Simulation summary

We ran PBEsol on r²SCAN+rVV10 geometries on rutile TiO2 with 1 Lu for Ti and 1 Ta for Ti in 8 formula units (lowest arrangement found, stress-free, space group Cm, the ideal rutile cell's axes a ≤ b) (remark: not checked against measurements) and found that its average a-axis dynamical effective charge of tantalum is 7.02 e, its mean Born charge of tantalum in the b direction is 7.02 e, its average c-axis Born charge of tantalum is 8.56 e, its average a-axis dynamical effective charge of oxygen is -2.90 e, its mean Born charge of oxygen in the b direction is -2.90 e and its average c-axis Born charge of oxygen is -3.46 e.
When rutile-type TiO2 with 2 Ga and 2 Ta substituted on the Ti sublattice per 8-formula-unit cell (lowest arrangement found, stress-free, space group Cm, the ideal rutile cell's axes a ≤ b) is calculated with PBEsol on r²SCAN+rVV10 geometries (remark: not checked against measurements), the average a-axis dynamical effective charge of tantalum is 7.23 e, the mean Born charge of tantalum in the b direction is 7.23 e, the average c-axis Born charge of tantalum is 7.90 e, the average a-axis dynamical effective charge of titanium is 5.58 e, the mean Born charge of titanium in the b direction is 5.58 e and the average c-axis Born charge of titanium is 6.73 e.
We ran PBEsol on r²SCAN+rVV10 geometries on perovskite SrTiO3 with 1 Mg and 2 Ta both substituting for Ti per 8 formula units (lowest arrangement found, stress-free, space group P1, pseudocubic axes a ≤ b ≤ c) (remark: not checked against measurements; its symmetry isn't settled) and found that its average a-axis dynamical effective charge of tantalum is 6.84 e, its mean Born charge of tantalum in the b direction is 6.83 e, its average c-axis Born charge of tantalum is 7.82 e, its average a-axis dynamical effective charge of titanium is 6.98 e, its mean Born charge of titanium in the b direction is 6.98 e and its average c-axis Born charge of titanium is 6.23 e.
We ran PBEsol on r²SCAN+rVV10 geometries on Mg/Ta co-substituted anatase TiO2 with 4 Mg and 8 Ta on the Ti sublattice per 12 f.u. (lowest arrangement found, stress-free, space group P-1, the ideal anatase cell's axes a ≤ b) (remark: not checked against measurements) and found that its average a-axis dynamical effective charge of tantalum is 6.26 e, its mean Born charge of tantalum in the b direction is 6.88 e, its average c-axis Born charge of tantalum is 5.65 e, its average a-axis dynamical effective charge of magnesium is 2.46 e, its mean Born charge of magnesium in the b direction is 2.15 e and its average c-axis Born charge of magnesium is 2.43 e.
We ran PBEsol on r²SCAN+rVV10 geometries on perovskite CaTiO3 with 1 Sc and 1 Ta both substituting for Ti per 8 formula units (lowest arrangement found, stress-free, space group P1, pseudocubic axes a ≤ b ≤ c) (remark: not checked against measurements) and found that its average a-axis dynamical effective charge of tantalum is 7.67 e, its mean Born charge of tantalum in the b direction is 7.69 e, its average c-axis Born charge of tantalum is 6.73 e, its average a-axis dynamical effective charge of scandium is 4.99 e, its mean Born charge of scandium in the b direction is 5.04 e and its average c-axis Born charge of scandium is 4.60 e.
We ran PBEsol on r²SCAN+rVV10 geometries on perovskite SrHfO3 with 1 Ga and 1 Ta both substituting for Hf per 8 formula units (lowest arrangement found, stress-free, space group P-1, pseudocubic axes a ≤ b ≤ c) (remark: not checked against measurements) and found that its average a-axis dynamical effective charge of tantalum is 6.96 e, its mean Born charge of tantalum in the b direction is 7.04 e, its average c-axis Born charge of tantalum is 6.46 e, its average a-axis dynamical effective charge of gallium is 3.77 e, its mean Born charge of gallium in the b direction is 3.79 e and its average c-axis Born charge of gallium is 4.14 e.
When rutile-type TiO2 with 2 Al and 2 Ta substituted on the Ti sublattice per 8-formula-unit cell (lowest arrangement found, stress-free, space group Imma, the ideal rutile cell's axes a ≤ b) is calculated with PBEsol on r²SCAN+rVV10 geometries (remark: not checked against measurements), the average a-axis dynamical effective charge of tantalum is 7.73 e, the mean Born charge of tantalum in the b direction is 7.73 e, the average c-axis Born charge of tantalum is 7.13 e, the average a-axis dynamical effective charge of oxygen is -2.71 e, the mean Born charge of oxygen in the b direction is -2.71 e and the average c-axis Born charge of oxygen is -3.21 e.
When Mg/Ta co-substituted anatase TiO2 with 1 Mg and 2 Ta on the Ti sublattice per 16 f.u. (lowest arrangement found, stress-free, space group P-4m2, the ideal anatase cell's axes a ≤ b) is calculated with PBEsol on r²SCAN+rVV10 geometries (remark: not checked against measurements), the average a-axis dynamical effective charge of tantalum is 6.36 e, the mean Born charge of tantalum in the b direction is 6.36 e, the average c-axis Born charge of tantalum is 6.91 e, the average a-axis dynamical effective charge of oxygen is -3.13 e, the mean Born charge of oxygen in the b direction is -3.13 e and the average c-axis Born charge of oxygen is -2.73 e.
We ran PBEsol on r²SCAN+rVV10 geometries on Zn/Ta co-substituted anatase TiO2 with 1 Zn and 2 Ta on the Ti sublattice per 8 f.u. (lowest arrangement found, stress-free, space group Cm, the ideal anatase cell's axes a ≤ b) (remark: not checked against measurements) and found that its average a-axis dynamical effective charge of tantalum is 6.61 e, its mean Born charge of tantalum in the b direction is 6.71 e, its average c-axis Born charge of tantalum is 6.59 e, its average a-axis dynamical effective charge of titanium is 6.65 e, its mean Born charge of titanium in the b direction is 6.58 e and its average c-axis Born charge of titanium is 5.34 e.
We ran PBEsol on r²SCAN+rVV10 geometries on Y/Ta co-substituted anatase TiO2 with 1 Y and 1 Ta on the Ti sublattice per 16 f.u. (lowest arrangement found, stress-free, space group P1, the ideal anatase cell's axes a ≤ b) (remark: not checked against measurements) and found that its average a-axis dynamical effective charge of tantalum is 7.34 e, its mean Born charge of tantalum in the b direction is 7.01 e, its average c-axis Born charge of tantalum is 6.95 e, its average a-axis dynamical effective charge of oxygen is -3.12 e, its mean Born charge of oxygen in the b direction is -3.14 e and its average c-axis Born charge of oxygen is -2.75 e.